## clean Pt(111), ordered monolayer of the amine C6H7N (R-NH2 → RNH2*, R = phenyl), areal density 5 nm⁻², 2-molecule supercell
r²SCAN+rVV10 on rev-vdW-DF2 geometries results
remark: this kind of calculation missed its lab check; such changes were mostly too negative; not every molecule is bonded to the surface
coating-induced work function change: -2.12 eV

## bare tetragonal SrTiO3(001), TiO2-ended, ordered monolayer of the thiol C12H26S (R-SH → RS* + H*, R = dodecyl, H* on a surface anion), areal density 4.95 nm⁻², 3-molecule supercell
rev-vdW-DF2 results
remark: this kind of calculation missed its lab check; such changes were mostly too negative; protons moved, so the layer isn't quite the equation's product
work function shift ΔΦ on coating (vacuum-level step, excluding band bending): -0.38 eV

## clean Rh(111), ordered monolayer of the phosphonic acid C2H7O3P (R-PO(OH)2 → RPO3H* + ½ H2, R = ethyl), areal density 4.6 nm⁻², 2-molecule supercell
optB88-vdW on rev-vdW-DF2 geometries results
remark: this kind of calculation missed its lab check; such changes were mostly too negative; noisy by about 0.05 eV
coating-induced work function change: -2.36 eV

## clean Al(111), ordered monolayer of the phosphonic acid C11H23O3P (R-PO(OH)2 → RPO3H* + ½ H2, R = undec-10-enyl), areal density 4.84 nm⁻², 1-molecule supercell
r²SCAN+rVV10 on rev-vdW-DF2 geometries results
remark: this kind of calculation missed its lab check; such changes were mostly too negative; a thicker slab binds a little more weakly
coating-induced work function change: -1.85 eV

## ZrO$_{2}$(001) (monoclinic, clean surface), ordered monolayer of the carboxylic acid C5H10O2 (R-COOH → RCOO* + H*, R = butyl, H* on a surface anion), areal density 3.73 nm⁻², 1-molecule supercell
rev-vdW-DF2 results
remark: this kind of calculation missed its lab check; such changes were mostly too negative; the surface may rebuild to a lower form; includes a rearrangement of the surface
work function shift ΔΦ on coating (vacuum-level step, excluding band bending): -1.52 eV

## clean Cu(100), ordered monolayer of the carboxylic acid C7H5F9O2 (R-COOH → RCOO* + ½ H2, R = 1H,1H,2H,2H-perfluorohexyl), areal density 3.16 nm⁻², 1-molecule supercell
optB88-vdW on rev-vdW-DF2 geometries results
remark: this kind of calculation missed its lab check; such changes were mostly too negative; noisy by about 0.05 eV
coating-induced work function change: 0.65 eV

## bare Au(111), ordered monolayer of the amine C6H7N (R-NH2 → RNH2*, R = phenyl), 4.58 molecules per nm², 2 per cell
optB88-vdW on rev-vdW-DF2 geometries results
remark: this kind of calculation missed its lab check; such changes were mostly too negative; noisy by about 0.05 eV; without the herringbone reconstruction; no molecule is bonded to the surface
coating-induced work function change: -0.72 eV

## H/Si(111) (1 ML, on-top sites), ordered monolayer of the alkene C13H27N (Si-H* + R-CH=CH2 → Si-CH2CH2R*, R = 11-aminoundecyl), areal density 5.21 nm⁻², 2-molecule supercell
r²SCAN+rVV10 on rev-vdW-DF2 geometries results
remark: this kind of calculation missed its lab check; such changes were mostly too negative
work function shift ΔΦ on coating (vacuum-level step, excluding band bending): -1.70 eV

## bare (110) surface of NiAl, ordered monolayer of the thiol C11H22S (R-SH → RS* + ½ H2, R = undec-10-enyl), areal density 4.33 nm⁻², 1-molecule supercell
rev-vdW-DF2 results
remark: this kind of calculation missed its lab check; such changes were mostly too negative
coating-induced work function change: -0.96 eV

## bare (10-10) surface of AlN, ordered monolayer of the carboxylic acid C13H26O2 (R-COOH → RCOO* + H*, R = dodecyl, H* on a surface anion), areal density 2.59 nm⁻², 2-molecule supercell
r²SCAN+rVV10 on rev-vdW-DF2 geometries results
remark: this kind of calculation missed its lab check; such changes were mostly too negative
work function shift ΔΦ on coating (vacuum-level step, excluding band bending): -1.50 eV

## bare (110) surface of RuAl, ordered monolayer of the alkyne C6H10 (R-C≡CH → RCC* + ½ H2, R = butyl), areal density 3.99 nm⁻², 1-molecule supercell
BEEF-vdW on rev-vdW-DF2 geometries results
remark: this kind of calculation missed its lab check; r2SCAN+rVV10's magnetism here may be an artefact; such changes were mostly too negative
coating-induced work function change: -0.67 eV

## bare anatase TiO2(101), ordered monolayer of the thiol C6H6S (R-SH → RS* + H*, R = phenyl, H* on a surface anion), 5.17 molecules per nm², 2 per cell
rev-vdW-DF2 results
remark: this kind of calculation missed its lab check; such changes were mostly too negative; not every molecule is bonded to the surface; protons moved, so the layer isn't quite the equation's product
work function shift ΔΦ on coating (vacuum-level step, excluding band bending): -1.34 eV

## clean Pd(111), ordered monolayer of the carboxylic acid C9H18O2 (R-COOH → RCOO* + ½ H2, R = octyl), areal density 5.09 nm⁻², 1-molecule supercell
BEEF-vdW on rev-vdW-DF2 geometries results
remark: this kind of calculation missed its lab check; r2SCAN+rVV10's magnetism here may be an artefact; such changes were mostly too negative
coating-induced work function change: -1.15 eV

## bare (100) surface of TiN, ordered monolayer of the alcohol C10H5F17O (R-OH → RO* + ½ H2, R = 1H,1H,2H,2H-perfluorodecyl), areal density 3.74 nm⁻², 2-molecule supercell
BEEF-vdW on rev-vdW-DF2 geometries results
remark: this kind of calculation missed its lab check; such changes were mostly too negative
coating-induced work function change: 2.07 eV

## adsorbate-free β-phase Ga$_{2}$O$_{3}$(010), ordered monolayer of the alcohol C8H18O (R-OH → RO* + H*, R = octyl, H* on a surface anion), areal density 2.91 nm⁻², 2-molecule supercell
rev-vdW-DF2 results
remark: this kind of calculation missed its lab check; such changes were mostly too negative; includes a rearrangement of the surface
work function shift ΔΦ on coating (vacuum-level step, excluding band bending): -0.09 eV

## bare wurtzite ZnO(10-10), ordered monolayer of the carboxylic acid C7H5F9O2 (R-COOH → RCOO* + H*, R = 1H,1H,2H,2H-perfluorohexyl, H* on a surface anion), areal density 1.99 nm⁻², 1-molecule supercell
optB88-vdW on rev-vdW-DF2 geometries results
remark: this kind of calculation missed its lab check; such changes were mostly too negative
work function shift ΔΦ on coating (vacuum-level step, excluding band bending): 0.12 eV

## bare (110) surface of RuO$_{2}$, ordered monolayer of the carboxylic acid C13H26O2 (R-COOH → RCOO* + H*, R = dodecyl, H* on a surface anion), areal density 5.1 nm⁻², 2-molecule supercell
optB88-vdW on rev-vdW-DF2 geometries results
remark: this kind of calculation missed its lab check; r2SCAN+rVV10's magnetism here may be an artefact; such changes were mostly too negative; noisy by about 0.05 eV; not every molecule is bonded to the surface; protons moved, so the layer isn't quite the equation's product; without spin, though the layer may be magnetic
coating-induced work function change: -1.29 eV

## clean Ni(111), ordered monolayer of the carboxylic acid C12H25NO2 (R-COOH → RCOO* + ½ H2, R = 11-aminoundecyl), areal density 5.5 nm⁻², 2-molecule supercell
BEEF-vdW on rev-vdW-DF2 geometries results
remark: this kind of calculation missed its lab check; such changes were mostly too negative
coating-induced work function change: -2.07 eV

## clean Ag(111), ordered monolayer of the alkyne C20H38 (R-C≡CH → RCC* + ½ H2, R = octadecyl), areal density 4.63 nm⁻², 1-molecule supercell
r²SCAN+rVV10 on rev-vdW-DF2 geometries results
remark: this kind of calculation missed its lab check; such changes were mostly too negative
coating-induced work function change: -1.59 eV

## uncovered (110) surface of GeO$_{2}$ with the rutile structure, ordered monolayer of the carboxylic acid C9H18O2 (R-COOH → RCOO* + H*, R = octyl, H* on a surface anion), areal density 3.74 nm⁻², 2-molecule supercell
BEEF-vdW on rev-vdW-DF2 geometries results
remark: this kind of calculation missed its lab check; sensitive to the slab's thickness; such changes were mostly too negative
work function shift ΔΦ on coating (vacuum-level step, excluding band bending): -2.44 eV

## hydroxylated α-Al$_{2}$O$_{3}$(0001) (15.3 bridging OH/nm²), ordered monolayer of the aminosilane C15H33NSi (O-H* + R-SiMe2(NMe2) → O-SiMe2R* + HNMe2, R = undec-10-enyl), areal density 2.04 nm⁻², 2-molecule supercell
rev-vdW-DF2 results
remark: this kind of calculation missed its lab check; such changes were mostly too negative
work function shift ΔΦ on coating (vacuum-level step, excluding band bending): 0.52 eV

## bare WC(0001), ending in W, ordered monolayer of the amine C4H11N (R-NH2 → RNH2*, R = butyl), areal density 4.55 nm⁻², 1-molecule supercell
rev-vdW-DF2 results
remark: this kind of calculation missed its lab check; such changes were mostly too negative
coating-induced work function change: -2.76 eV

## bare (100) surface of MgO, ordered monolayer of the amine C6H7N (R-NH2 → RNH2*, R = phenyl), areal density 4.55 nm⁻², 2-molecule supercell
r²SCAN+rVV10 on rev-vdW-DF2 geometries results
remark: this kind of calculation missed its lab check; such changes were mostly too negative; not every molecule is bonded to the surface
work function shift ΔΦ on coating (vacuum-level step, excluding band bending): -0.46 eV

## bare (10-10) surface of GaN, ordered monolayer of the phosphonic acid C18H39O3P (R-PO(OH)2 → RPO3H* + H*, R = octadecyl, H* on a surface anion), areal density 3.04 nm⁻², 1-molecule supercell
BEEF-vdW on rev-vdW-DF2 geometries results
remark: this kind of calculation missed its lab check; such changes were mostly too negative; protons moved, so the layer isn't quite the equation's product
work function shift ΔΦ on coating (vacuum-level step, excluding band bending): 0.65 eV